| formula | space group | system | method | remark | result | measured |
|---|---|---|---|---|---|---|
| AgCrTe<sub>2</sub> | R3m | (11-20) surface, 6.2 Å thick film | LDA | doubtful: it includes the strain energy of another functional's geometry | γ<sub>surf</sub> 0.5 J/m^2 | - |
| Y2AsBr3 | P4/mmm, tetragonal | - | MACE-MPA-0 (machine-learned potential) | - | atomic volume 31 A^3/atom | - |
| HfZrC<sub>2</sub> | R-3m | fluorine dopant on a carbon site, 1 in every 14 substituted | PBEsol | - | cell length a 3.287 Å; unit cell dimension c 16.12 Å; average bond length at the dopant site (6 nearest neighbors) 2.450 Å; ΔV/V (per-atom volumes) 0.838 % | - |
| alpha-GaGeTe | - | two-dimensional crystal, 1L | LDA | - | ionization potential 5.1 eV | - |
| Heusler LiPd2Ga | Fm-3m | (110) surface, 10.5 Å film | PBE | doubtful: it includes the strain energy of another functional's geometry | γ<sub>surf</sub> 1.0 J/m^2 | - |
| potassium rubidium gold antimonide (KRb2Au3Sb2) | R-3m, rhombohedral | - | PBEsol | - | atomic volume 32 A^3/atom | - |
| Pd2Pt2Al3Ge | P1 | - | PBE | - | near-Fermi-level density of states (DOS, window half-width ≈ 0.4 eV) 0.229 states/eV per atom | - |
| Ta<sub>2</sub>Nb<sub>2</sub>C<sub>3</sub> | R3m | hafnium dopant on a tantalum site (3-fold site), 1 in every 8 substituted | PBEsol | - | near-Fermi-level density of states (DOS, window half-width ≈ 0.4 eV) 0.372 states/eV per atom | - |
| NbW<sub>3</sub>S<sub>5</sub>Se<sub>3</sub> | Cm | two-dimensional crystal, 2-layer stack | PBE+D3(BJ) | - | near-Fermi-level density of states (DOS, window half-width ≈ 0.2 eV) 0.365 states/eV per atom | - |
| O3-type NaCrS<sub>2</sub> | - | neutral vacant chromium site, 28-atom simulation cell | r2SCAN | - | average outward displacement of the defect's nearest neighbors 0.153 Å; maximum displacement of a host atom from its unrelaxed position 0.166 Å | - |
| Sn<sub>2</sub>SeTe | R-3m | - | PBE | - | atomic volume 31 A^3/atom | - |
| TiN | - | (001) surface, 14.7 Å thick film | r2SCAN | - | γ<sub>surf</sub> 1.5 J/m^2 | - |
| PtCuAl<sub>4</sub> | R-3m | (11-20) surface, 8.2 Å thick film | optB88-vdW | - | workfunction 4.7 eV | - |
| ScGe<sub>2</sub>NbO<sub>8</sub> | I-4 | neutral antisite niobium on the germanium sublattice (site 2 of 2), 24-atom supercell, referenced to the pure elements | PBE | doubtful: it includes the strain energy of another functional's geometry | ΔE<sub>f</sub> -2.2 eV | - |
| CdSb | Pbca | (010) surface, 8.3 Å thick film | LDA | doubtful: it includes the strain energy of another functional's geometry | γ<sub>surf</sub> 0.5 J/m^2 | - |
| zinc-blende SiGe | - | - | WC | - | theoretical band gap E<sub>g</sub> 0.5 eV | Si0.5Ge0.5 (alloy, amorphous): optical gap 1.45 eV (film, hydrogenated a-Si,Ge:H, about 50 at.% Ge, glow discharge, Tauc plot) |